DFT results

According to r2SCAN meta-GGA, La3Ni2O6 in I4/mmm has a d_NN(Ni–O) of 1.97 angstrom and a d_NN(La–O) of 2.36 angstrom. At the r2SCAN+rVV10 level, Ba2CuAu in R3m shows a d_NN(Cu–Au) of 2.65 angstrom, a d_NN(Ba–Au) of 3.35 angstrom and a d_NN(Ba–Cu) of 3.35 angstrom.